DFT results

free pair of neutral manganese and rhenium atoms, lowest-energy state found, with respect to the isolated atoms
functional: scalar-relativistic Hartree-Fock
remark: not checked against measurements; lacks spin-orbit coupling, which matters here
interaction energy at a separation of 1 Å: 135.9 eV
interaction energy at a separation of 1.1 Å: 84.03 eV
interaction energy at a separation of 1.2 Å: 53.54 eV
interaction energy at a separation of 1.3 Å: 35.18 eV
interaction energy at a separation of 1.4 Å: 24.56 eV
interaction energy at a separation of 1.5 Å: 17.90 eV

free pair of neutral technetium and iodine atoms, lowest-energy state found, with respect to the isolated atoms
functional: scalar-relativistic r2SCAN
remark: not checked against measurements; r2SCAN's free Tc atom has a configuration that isn't the lowest in CCSD(T)
interaction energy at a separation of 1.8 Å: 7.121 eV
interaction energy at a separation of 2 Å: 0.872 eV
interaction energy at a separation of 2.2 Å: -1.737 eV
interaction energy at a separation of 2.4 Å: -2.645 eV

an isolated pair of neutral Na and K atoms, lowest electronic state found, relative to the separate atoms
functional: scalar-relativistic PBE0
remark: not checked against measurements
interaction energy at a separation of 2.6 Å: -0.019 eV
interaction energy at a separation of 2.8 Å: -0.278 eV

homonuclear pair of neutral mercury atoms in isolation, lowest-energy state found, with respect to the isolated atoms
functional: scalar-relativistic ωB97M-V
remark: not checked against measurements
interaction energy at a separation of 2.8 Å: 0.194 eV
interaction energy at a separation of 3 Å: 0.048 eV

free pair of neutral fluorine and technetium atoms, lowest-energy state found, with respect to the isolated atoms
functional: scalar-relativistic r2SCAN
remark: not checked against measurements
interaction energy at a separation of 0.2 Å: 7364.3 eV
interaction energy at a separation of 0.25 Å: 4589.0 eV
interaction energy at a separation of 0.3 Å: 2988.0 eV
interaction energy at a separation of 0.35 Å: 2031.9 eV
interaction energy at a separation of 0.4 Å: 1438.3 eV
interaction energy at a separation of 0.45 Å: 1050.3 eV

free pair of neutral krypton and lanthanum atoms, lowest-energy state found, with respect to the isolated atoms
functional: scalar-relativistic r2SCAN
remark: not checked against measurements; r2SCAN's free La atom has a configuration that isn't the lowest in CCSD(T)
interaction energy at a separation of 3 Å: 0.187 eV
interaction energy at a separation of 3.25 Å: 0.058 eV
interaction energy at a separation of 3.5 Å: 0.014 eV

an isolated pair of neutral Be and Rb atoms, lowest electronic state found, relative to the separate atoms
functional: scalar-relativistic ωB97M-V
remark: not checked against measurements
interaction energy at a separation of 2.4 Å: 1.123 eV
interaction energy at a separation of 2.6 Å: 0.716 eV
interaction energy at a separation of 2.8 Å: 0.338 eV
interaction energy at a separation of 3 Å: 0.115 eV

free pair of neutral calcium and krypton atoms, lowest-energy state found, with respect to the isolated atoms
functional: scalar-relativistic PBE0
remark: not checked against measurements
interaction energy at a separation of 0.6 Å: 747.8 eV
interaction energy at a separation of 0.7 Å: 469.1 eV
interaction energy at a separation of 0.8 Å: 308.9 eV
interaction energy at a separation of 0.9 Å: 206.7 eV
interaction energy at a separation of 1 Å: 139.0 eV
interaction energy at a separation of 1.1 Å: 95.79 eV

free pair of neutral argon and tungsten atoms, lowest-energy state found, with respect to the isolated atoms
functional: scalar-relativistic Hartree-Fock
remark: not checked against measurements
interaction energy at a separation of 0.3 Å: 7723.1 eV
interaction energy at a separation of 0.35 Å: 5162.5 eV
interaction energy at a separation of 0.4 Å: 3565.3 eV
interaction energy at a separation of 0.45 Å: 2505.6 eV
interaction energy at a separation of 0.5 Å: 1797.7 eV
interaction energy at a separation of 0.6 Å: 994.8 eV

free pair of neutral helium and xenon atoms, lowest-energy state found, with respect to the isolated atoms
functional: scalar-relativistic LDA
remark: the same calculation in r2SCAN missed its lab check on noble gases' repulsion below 80 eV
interaction energy at a separation of 1.4 Å: 9.446 eV
interaction energy at a separation of 1.5 Å: 6.985 eV
interaction energy at a separation of 1.6 Å: 5.131 eV
interaction energy at a separation of 1.8 Å: 2.697 eV
interaction energy at a separation of 2 Å: 1.360 eV
interaction energy at a separation of 2.2 Å: 0.650 eV

free pair of neutral carbon and chlorine atoms, lowest-energy state found, with respect to the isolated atoms
functional: scalar-relativistic LDA
remark: not checked against measurements
interaction energy at a separation of 0.8 Å: 65.42 eV
interaction energy at a separation of 0.9 Å: 35.62 eV
interaction energy at a separation of 1 Å: 17.57 eV
interaction energy at a separation of 1.1 Å: 6.950 eV
interaction energy at a separation of 1.2 Å: 0.848 eV
interaction energy at a separation of 1.3 Å: -2.547 eV

homonuclear pair of neutral fluorine atoms in isolation, lowest-energy state found, with respect to the isolated atoms
functional: scalar-relativistic Hartree-Fock
remark: not checked against measurements
interaction energy at a separation of 0.07 Å: 10530.1 eV
interaction energy at a separation of 0.1 Å: 6255.3 eV
interaction energy at a separation of 0.125 Å: 4380.9 eV
interaction energy at a separation of 0.15 Å: 3218.0 eV
interaction energy at a separation of 0.2 Å: 1934.7 eV
interaction energy at a separation of 0.25 Å: 1268.4 eV

free pair of neutral aluminum and vanadium atoms, lowest-energy state found, with respect to the isolated atoms
functional: scalar-relativistic Hartree-Fock
remark: not checked against measurements
interaction energy at a separation of 0.15 Å: 10391.5 eV
interaction energy at a separation of 0.2 Å: 5937.6 eV
interaction energy at a separation of 0.25 Å: 3752.0 eV
interaction energy at a separation of 0.3 Å: 2568.5 eV
interaction energy at a separation of 0.35 Å: 1766.8 eV
interaction energy at a separation of 0.4 Å: 1231.3 eV

free pair of neutral strontium and cadmium atoms, lowest-energy state found, with respect to the isolated atoms
functional: scalar-relativistic r2SCAN
remark: not checked against measurements
interaction energy at a separation of 2.2 Å: 3.607 eV
interaction energy at a separation of 2.4 Å: 2.080 eV
interaction energy at a separation of 2.6 Å: 1.249 eV
interaction energy at a separation of 2.8 Å: 0.676 eV
interaction energy at a separation of 3 Å: 0.283 eV
interaction energy at a separation of 3.25 Å: 0.021 eV

free pair of neutral technetium and osmium atoms, lowest-energy state found, with respect to the isolated atoms
functional: scalar-relativistic MP2
remark: not checked against measurements
interaction energy at a separation of 0.35 Å: 10875.1 eV
interaction energy at a separation of 0.4 Å: 7453.0 eV

free pair of neutral aluminum and cadmium atoms, lowest-energy state found, with respect to the isolated atoms
functional: scalar-relativistic r2SCAN
remark: not checked against measurements
interaction energy at a separation of 0.5 Å: 1180.5 eV
interaction energy at a separation of 0.6 Å: 677.3 eV
interaction energy at a separation of 0.7 Å: 416.7 eV
interaction energy at a separation of 0.8 Å: 267.5 eV
interaction energy at a separation of 0.9 Å: 168.1 eV
interaction energy at a separation of 1 Å: 104.9 eV